Computed values

With rev-vdW-DF2, we obtain for HfS2 [P-6m2] an absorption edge at α = 10 μm⁻¹ of 1.397 eV, an optical reflectivity at a wavelength of 589 nm of 23.46 %, a 193 nm refractive index of 2.463 and an extinction coefficient at 193 nm of 1.834. In the lab, HfS2 (P-3m1) shows a refractive index of 2.49.

With DFT-r2SCAN, we obtain for orthorhombic FeS₂ an electron band mass of 1.55 m0.

Calculations on Au₅Ag₃Zr₄ [I4mm, no. 107] with DFT-PBEsol yield a volume of 19 Å³/atom.

With DFT (LDA), we obtain for L12 AuCu3 [Pm-3m] a calculated bandgap energy of 0.0 eV. When it is measured, the band gap is 0 eV (a metal, no gap).

Calculations on Cu₂AgO₄ [Imma, no. 74] with DFT (LDA) yield a DOS near EF (about ±0.4 eV) of 0.480 states/eV per atom.

Calculations on stannite CdCu₂SiTe₄ [I4̄2m, no. 121] with DFT-HSE06 yield a calculated bandgap energy of 1.3 eV.

With HSE06+D3, we obtain for CO₂-III (-2.4% axial strain in the [100] direction) a calculated bandgap energy of 8.3 eV.

Calculations on Sn₃Hg₃Se₄Te₂ [C2/m, no. 12] with SevenNet-0 (machine-learned potential) yield a volume of 28 Å³/atom.

With PET-OMAD-S (machine-learned potential), we obtain for In₂Y₇Se₃ [C2/m, no. 12] (biaxially strained by +3% in the (001) plane) a volume of 27 Å³/atom.

With SCAN, we obtain for YC₁₂ [Fm3̄m, no. 225] (cell parameters taken from YB₁₂) a DOS near EF (about ±0.4 eV) of 0.331 states/eV per atom.

With DFT-r2SCAN, we obtain for CuNiY [Pmma, no. 51] a lattice parameter a of 4.023 Å, a b of 3.702 Å, a c lattice constant of 7.121 Å, a volumetric mass density of 6.612 g/cm^3 and an average nearest-neighbour interatomic distance of 2.524 Å.

With GW (G0W0@HSE06), we obtain for Si₃ZrO₈ [P4̄2m, no. 111] a calculated smallest valence-to-conduction band gap at the same k-point of 6.850 eV.